## O vacancy near the interface of a-Al₂O₃ on In₂O₃(001) in the bixbyite (Ia-3) structure, site with 2 Al and 2 In neighbors in amorphous Al₂O₃, 0.0 Å away from interface 2
r2SCAN meta-GGA results
remark: one site in one model; one charge is only metastable; the defect moves or rebonds away from this site; includes a wider rearrangement of the stack; not converged with the cell's size; a lower structure may be missing; the same calculation in HSE06 missed its lab check
transition level above valence band of bixbyite In2O3 (+2/0): 1.90 eV